Simulation summary

## gaseous OPh, name: phenoxyl radical
ωB97M-V//ωB97X-D3(BJ) results
carbon 2p content of the orbital vacated by vertical electron removal: 73 %
oxygen 2p content of the orbital vacated by vertical electron removal: 26 %
hole-orbital RMS radius (vertical ionisation): 2.0 angstrom

## gaseous SnMe3Ph, name: trimethyl(phenyl)tin
ωB97M-V//ωB97X-D3(BJ) results
carbon 2p content of the orbital vacated by vertical electron removal: 97 %
hole-orbital RMS radius (vertical ionisation): 2.2 angstrom